At the G0W0@ωB97X-D3(BJ)//ωB97X-D3(BJ) level, gaseous Si(nPr)Cl2 (name: dichloro(propyl)silicon) (remark: not checked against measurements) shows a binding energy of the occupied level numbered 19 from the HOMO, degenerate sets counted once of 22.5 eV, a binding energy of the occupied level numbered 20 from the HOMO, degenerate sets counted once of 25.0 eV, a binding energy of the occupied level numbered 21 from the HOMO, degenerate sets counted once of 25.2 eV and a binding energy of the occupied level numbered 22 from the HOMO, degenerate sets counted once of 25.8 eV.
At the HSE06 on r2SCAN geometries level, an O atom (bonded to 2 Ga and 1 Zn; 3.58 Å from the defect) at an O vacancy (charge 0; the missing O was bonded to 3 Ga; nearest metals Ga at 1.5 Å, Ga at 1.9 Å, Ga at 2.2 Å, Ga at 3.1 Å and Zn at 3.4 Å) in amorphous GaZnO_x (Ga/Zn = 2/1) (remark: such values missed their lab check; a learned potential made the glass; includes a lasting rearrangement of the glass) shows a ¹⁷O C_Q of 5.56 MHz.
According to DFT (r2SCAN), V_O with added S near the a-Al₂O₃/a-SiO₂ interface (0.6 Å into the amorphous Al2O3 from interface 1) (remark: one site in one model; a metastable level in HSE06; the glass itself may hold the carrier; the same calculation in HSE06 missed its lab check) has a (+1/0) charge transition level above the a-Al₂O₃ VBM of 0.51 eV.
According to RPBE, H diffusion along the coincidence interface of W(001) with TiN(001) (matched at 8:9 surface cells, rotated by 45°, TiN strained by -0.2% and -0.2%) (remark: the same calculation in r2SCAN missed its lab check; an idealized interface) has an E_segr vs the solute in its ground-state site in bulk W (<0 = bound) of -1.15 eV.
According to hybrid DFT (HSE06), a defect pair of a Be dopant on a B site and a Be dopant on a B site in h-BN (P6₃/mmc, #194) (at the measured lattice, charge -1, spin 1/2, about C2 symmetry, nucleus: B with 3 N at 1.42 to 1.45 Å, 3.13 Å from the atom with the most spin) (remark: in a test radical the isotropic part was over 25% off the all-electron value) has an isotropic ¹¹B hyperfine coupling constant of -0.76 MHz and a b(¹¹B) (A∥ = a + 2b) of -0.49 MHz.
According to DFT (r2SCAN), ZnO (space group P6_3mc) doped with 5.9×10²⁰ cm⁻³ of Sc replacing 1.39% of the Zn atoms (periodic array of neutral dopants, at the undoped r2SCAN lattice, no spin-orbit coupling) (remark: not checked against measurements) has a Fermi energy measured from the bottom of the conduction band in the dopant-free host with as many added electrons and a uniform neutralizing background of 0.872 eV.
At the r2SCAN+rVV10 level, the band of the rock of CH3 bonded to Si (the higher in wavenumber of 2 such; 3 modes per cell) at the reacting site after the step O-H* + SiMe3(NMe2) → O-SiMe3* + HNMe2 on hydroxylated hexagonal La2O3(0001), with 10.0 OH per nm² (1.2 nm² cell) (remark: such values missed their lab check in r2SCAN+rVV10; one of several forms of this termination; the product may have lower forms) shows an intensity-weighted mean harmonic frequency of 834 cm⁻¹ and a harmonic freq. (deuterated, H → D) of 720 cm⁻¹.
At the DFT (r2SCAN) level, In_Si near the a-SiO₂/a-InGaZnO₄ interface (2.1 Å into the amorphous SiO2 from interface 1, at a site bonded to 4 O) (remark: one site in one model; a metastable level in HSE06; includes a wider rearrangement of the stack; involves a charge at which the stack's own anions bond to each other; not converged with the cell's size; its depth differs with its charge; the same calculation in HSE06 missed its lab check) shows a (+1/0) charge transition level above the a-InGaZnO₄ VBM of 0.51 eV.
According to rev-vdW-DF2, a single Na adatom on clean InP(110) (remark: the same calculation in r2SCAN+rVV10 missed its lab check on metal adatoms) has an adatom binding energy relative to the free atom (negative = bound) of -1.545 eV.
At the HSE06 ΔSCF on r2SCAN geometries level, an O atom (of a hydroxyl; neighbours Ga at 1.82 Å (which has 4 O), Ga at 1.85 Å (4 O); H at 1.089 Å; 1.09 Å from the defect) at an O vacancy with two H 2.7 and 4.2 Å away (charge +2; as one H on metal and a hydroxyl; the missing O was bonded to 3 Ga; the metals nearest to the vacant site are Ga at 2.0 Å, Ga at 2.1 Å, Ga at 2.4 Å, Ga at 2.8 Å and Ga at 3.4 Å) in amorphous Ga-Zn oxide (Ga:Zn = 5:1) (remark: a learned potential made the glass; without the cell's charged background, about 0.2 eV higher per unit of positive charge) shows an O 1s core-level shift (CLS) from the mean O binding energy in the pristine film of 0.94 eV.
At the ωB97M-V/SMD//B3LYP-D4 with no outer waters level, the [Pt(C₂H₃N₃)₂(H₂O)₂]²⁺ complex in water (square planar, singlet, ligand bound by 2 ring N, protonated at ring N ×2; ligand, in any protonation state: 1,2,4-triazole) shows a net atomic charge of platinum from intrinsic atomic orbitals of 0.88 e, a mean intrinsic atomic orbital charge per 1,2,4-triazole ligand of 0.36 e, an average IAO charge per water ligand of 0.20 e and a max q_IAO(H) of 0.454 e.
At the rev-vdW-DF2 level, the reaction Al(N(CH3)2)(acac)* → Al(N(CH3)2)* + acac* on Al-terminated Ni2Al3(10-11) (acac: acetylacetonate) (remark: this method puts whole depositions too far uphill) shows a reaction energy at infinite separation of the adsorbed species of 0.27 eV.